First-principles data

crystal & case & functional & remark & bulk energy of the parent phase with respect to monoclinic P21/c bulk [meV per cation] \\
\hline
freestanding Hf$_{0.5}$Zr$_{0.5}$O$_{2}$ membrane with (001) faces and 2 cation layers, derived from the monoclinic P21/c polymorph & alternating Hf/Zr atomic layers, clean surfaces & r2SCAN on r2SCAN+rVV10 geometries & not checked against measurements & 0.3 \\
a free-standing (201) film of 5 cation layers cut from antipolar orthorhombic (Pbca) HfO2 & indexed on a 10.0 × 5.2 × 5.0 Å cell, bare & r2SCAN+rVV10 & not checked against measurements & 24.0 \\
unsupported c-ZrO$_{2}$(111) film (P-43m, 8 cation layers) & both faces clean, not allowed to lower its symmetry & r2SCAN on r2SCAN+rVV10 geometries & not checked against measurements & 112.2 \\